Simulation summary

Calculations on Si on Hf's site next to interstitial O in HfZrO4 (space group Pc) (an ordered alloy) with PBE0 (remark: some electrons of Si_Hf–O_i(-4) may be the host's own; Si_Hf–O_i(-4) may not be converged; some electrons of Si_Hf(-2) may be the host's own) yield a binding energy (positive if they attract) (Si_Hf(-2) + O_i(-2) → Si_Hf–O_i(-4)) of 0.30 eV.
Calculations on a random alloy of Al0.75Y0.25B2 (space group P6/mmm) with r²SCAN yield a volume of 9.5 Å³ per atom.
With RPA+ on r²SCAN's orbitals, we obtain for diffusion of Hf-site Al via Hf vacancies in polar orthorhombic HfO2 (-5 charge state) (remark: The guest and the vacancy have formal charges of one sign, so they may repel, and be kept together only by the definition; this method missed its lab check) a migration barrier (along [0 0 1]) of 2.46 eV.
Calculations on the interchange of one Ag atom and one Pd atom in monoclinic AgPdZr2F11 (space group C2/m, #12) (charge: 0) with r²SCAN yield an energy to exchange two nearby atoms of 1.10 eV.
Calculations on the interchange of one Ag atom and one B atom in monoclinic Ag2B2SeS3 (space group C2, #5) (charge: 0) with r²SCAN (remark: ends as another defect, in which an exchanged atom lies far from the site that it was given) yield an energy to exchange two nearby atoms of 2.74 eV.
With r²SCAN+rVV10, we obtain for Ti2NbTe6 (space group C2/m) an exfoliation energy of 21.2 meV/Å², an exfoliation energy of 86 meV/atom, an exfoliation energy from a better stacking of 23.5 meV/Å², a layer states at Fermi level of 0.42 per eV per atom and a layer work function of 4.86 eV.
With HSE06, we obtain for a nearest-neighbor As_N–As_N pair in GaN a binding energy (positive if they attract) (As_N(+1) + As_N(+1) → As_N–As_N(+2)) of 1.56 eV, a binding energy (positive if they attract) (As_N(0) + As_N(+1) → As_N–As_N(+1)) of 0.82 eV and a binding energy (positive if they attract) (As_N(0) + As_N(0) → As_N–As_N(0)) of -0.02 eV.
With r²SCAN with HSE06 band edges, we obtain for the Mg_In defect in tetragonal Ba2InO3F (space group P4/nmm, #129) (remark: further charges may be stable) a unpaired electrons (charge 0) of 1 and a unpaired electrons (charge -1) of 0.00.
With r²SCAN, we obtain for the (101) surface of Ti2Fe2RhIrAl2 (space group P-4m2) (ending in 2 Fe over 2 Al, from the bulk band edges) an ionization energy of 3.99 eV.
Calculations on a (001) slab of orthorhombic Y2ZrS5 (space group Pnma, #62) (top layer S, then 3 S, from the bulk band edges) with HSE06 yield an electron affinity of 4.59 eV.
Calculations on the C_P defect in rhombohedral CdInPS (space group R3m, #160) with r²SCAN+rVV10 with HSE06 band edges yield a transition level above valence band (0/-1) of 0.06 eV and a transition level below conduction band (0/-1) of 1.52 eV.
Calculations on a (210) slab of orthorhombic EuPdCd (space group Pnma, #62) (top layer Pd, then Eu) with r²SCAN yield a moment within spheres of topmost atoms (Eu) of 6.88 μB.
Calculations on the N_Se defect in rhombohedral Sb2TeSe2 (space group R3m, #160) (3a (0, 0, 0.83), allowed μi giving the lowest defect ΔHf) with r²SCAN+rVV10 with HSE06 band edges yield a formation energy with Fermi level at valence band top (charge 0) of 2.77 eV and a formation energy with Fermi level at valence band top (charge -1) of 2.77 eV.
With r²SCAN with HSE06 band edges, we obtain for the Ba_Cs defect in trigonal CsScMo2O8 (space group P-3m1, #164) (remark: further charges may be stable) a transition level above valence band (+1/0) of 3.89 eV and a transition level below conduction band (+1/0) of 1.31 eV.
With r²SCAN, we obtain for the (100) surface of Mg8Pd2Zn (space group C2/m) (ending in Mg over Mg and MgPd) a work function of 3.68 eV.
Calculations on a (100) slab of cubic Sr3Ta4O12 (space group Im-3, #204) (top layer 2 O, then Ta4O4) with r²SCAN yield a work function of 1.94 eV.
With r²SCAN+rVV10, we obtain for a (001) slab of monoclinic C2H6CdO6 (space group P2_1/c, #14) (top layer HO, then half a plane of H, H and CO) a filled surface states above valence top of 0.27 eV and a tensile surface stress averaged over directions of 0.2 N/m.
Calculations on a (10-10) slab of hexagonal Cs2Mo3As3 (space group P-6m2, #187) (top layer half a plane of Cs, then As) with r²SCAN+rVV10 yield a work function of 1.70 eV.
Calculations on orthorhombic Tl2SrGeO4 (space group Pmn2_1, #31) with r²SCAN+rVV10 yield an exfoliation energy of 15.1 meV/Å², an exfoliation energy of 37 meV/atom, an exfoliation energy from a better stacking of 25.2 meV/Å² and a layer ionisation energy of 5.34 eV.
Calculations on a nearest-neighbor Ge_Zr–Sc_Zr pair in monoclinic ZrO2 with HSE06 (remark: the host may rearrange around Ge_Zr–Sc_Zr(+1); shallow levels aren't counted) yield a highest stable charge of 1 e.
Calculations on a (001) slab of orthorhombic Zr2TiN (space group Immm, #71) (top layer Zr, then TiN) with r²SCAN yield a work function of 3.21 eV.
Calculations on Ge-site vanadium in monoclinic Sr2Ge3O8 (space group C2/m, #12) (4h site at (0, 0.26, 0.5)) with r²SCAN with HSE06 band edges yield a unpaired electrons (charge +1) of 0.00, a unpaired electrons (charge 0) of 1 and a unpaired electrons (charge -1) of 2.
Calculations on a (11-1) slab of monoclinic AgCuCrF6 (space group C2/c, #15) (top layer half a plane of Ag, then F and Cu, from the bulk band edges) with r²SCAN+U yield an electron affinity of 5.30 eV.
Calculations on a (001) slab of Cr4AlB6 MAB phase (top layer AlB6, then 4 Cr and, on the other side, top layer 4 Cr, then AlB6) with r²SCAN yield a mean surface energy of 3.11 J/m² and a mean tensile surface stress averaged over directions of 0.8 N/m.
Calculations on the O_S defect in monoclinic MgPSeS2 (space group C2/m, #12) (under the most favorable growth conditions for the defect) with r²SCAN+rVV10 with HSE06 band edges (remark: further charges may be stable) yield a formation energy with Fermi level in mid gap of 0.78 eV.
With r²SCAN+rVV10 with HSE06 band edges, we obtain for the Te_In defect in monoclinic InAlTe3 (space group Cc, #9) (under the most favorable growth conditions for the defect) (remark: further charges may be stable) a formation energy with Fermi level in mid gap of 0.97 eV.
With r²SCAN, we obtain for the neutral V_Ni defect in Ni (under nickel-rich conditions) a formation energy of 1.54 eV. When Ni (fcc, Fm-3m) is measured, the vacancy formation energy is 1.58 eV.
With r²SCAN, we obtain for a (121) slab of olivine-type Ca2SiS4 (top layer S, then 2 S, from the bulk band edges) an electron affinity of 2.93 eV.
With r²SCAN with HSE06 band edges, we obtain for N vacancy in Mg3WN4 (space group Pmn21) (site 2a at 0 0.14 0.6) (remark: further charges may be stable) a transition level above valence band (-1/-2) of 4.64 eV and a transition level below conduction band (-1/-2) of 0.19 eV.
With HSE06, we obtain for a nearest-neighbor F_O–V_Si pair in alpha-quartz SiO2 (remark: F_O–v_Si(-3) may not be converged; shallow levels aren't counted) a lowest stable charge of -3 e.
Calculations on a (10-1) slab of monoclinic SrNb2O6 (space group C2/m, #12) (top layer O, then O and Nb) with r²SCAN yield an outer atoms move out from slab middle (O) of -0.03 Å.
With r²SCAN+rVV10, we obtain for the neutral V_Au defect in hexagonal LaAuSb (space group P6_3/mmc, #194) (under gold-rich conditions) a unrelaxed formation energy of 1.05 eV.